Calculated properties

r2SCAN predicts that In3O4 in Fd-3m has a density of 6.82 g/cm³, an energy above competing phases of 117 meV/atom, a cohesive energy of 4.30 eV/atom and a states at Fermi level of 0.19 per eV per atom.

r2SCAN predicts that β-Pd3Mg in Pm-3m has a density of 9.39 g/cm³, an energy above competing phases of 8 meV/atom, a cohesive energy of 3.97 eV/atom and a states at Fermi level of 0.91 per eV per atom.

r2SCAN+U gives Ni11Zn2O13 in Immm a density of 6.81 g/cm³ and an energy above competing phases of 18 meV/atom.

r2SCAN+U predicts that Ti6Ba2O13 in C2/m has a density of 4.74 g/cm³ and an energy above competing phases of -5 meV/atom.